Computed values

At the PBEsol level, Ni substituting for Rh in IrRh2Co4 (C2/m) (1 in 10) shows an energy of substitution of -0.04 eV.

At the r2SCAN+rVV10 level, the Sn(In) defect (site 1 of 5) in triclinic ordered In0.625Ga0.375P (P1) (1 in 10) (remark: doubtful) shows an energy of substitution of 1.50 eV.

According to r²SCAN, S substituting for C in Ti2AlC MAX phase (P63/mmc) (1 in 8) has an energy of substitution of 0.13 eV.

At the rev-vdW-DF2 level, the Ni(Ir) defect in trigonal Al4CuAg2Ir (P3m1) (1 in 4) (remark: doubtful: it includes the strain energy of another functional's geometry) shows an energy of substitution of 0.64 eV.

At the PBEsol level, the Sr(Na) defect in rhombohedral Au3Na2KAs2 (R-3m) (1 in 8) (remark: doubtful) shows an energy of substitution of -0.94 eV.

According to MS0, Br substituting for Se in Hf4SnC2Se (P-6m2) (1 in 4) (remark: doubtful: it includes the strain energy of another functional's geometry) has an energy of substitution of 1.49 eV.

According to HSE06, the Ir(Ta) defect (6-fold site) in ε-tantalum(III) nitride (P-62m) (1 in 18) has an energy of substitution of 5.13 eV.

According to r²SCAN, the Cl(Se) defect in a sheet of ordered PdTeSe0.5S0.5 (1 in 4) (remark: doubtful: it includes the strain energy of another functional's geometry) has an energy of substitution of -0.34 eV.

According to HSE06, the Al(Ge) defect (site 1 of 6) in rhombohedral ordered Ge0.75Si0.25 (R3m) (1 in 24) (remark: doubtful: it includes the strain energy of another functional's geometry) has an energy of substitution of 0.55 eV.

According to HSE06, the Al(Zr) defect in AlB2-type zirconium boride (1 in 8) has an energy of substitution of 3.90 eV.

At the SCAN+rVV10 level, the Ta(Ti) defect in tetragonal ordered MgZr0.5Ti0.5O3 (P4mm) (1 in 4) (remark: doubtful: it includes the strain energy of another functional's geometry) shows an energy of substitution of 1.87 eV.

According to PBEsol, B substituting for C (site 1 of 2) in Ti8C4N3O (R-3m) (1 in 8) has an energy of substitution of 1.15 eV.

According to OFR2, the Ir(Pt) defect in orthorhombic PtSi2 (Pnnm) (1 in 8) (remark: doubtful: it includes the strain energy of another functional's geometry) has an energy of substitution of 0.02 eV.

At the r²SCAN level, the N(C) defect (next to 3 Hf and 3 Ti) in trigonal ordered Hf0.5Ti1.5CSe (P3m1) (1 in 8) (remark: doubtful) shows an energy of substitution of -1.26 eV.

At the HSE06 level, the Ta(W) defect in B2 W0.5Mo0.5 (Pm-3m) (1 in 16) shows an energy of substitution of -0.81 eV.

According to HSE06, the Al(Zn) defect in tetragonal Zn2AgMg (I4/mmm) (1 in 16) has an energy of substitution of 0.21 eV.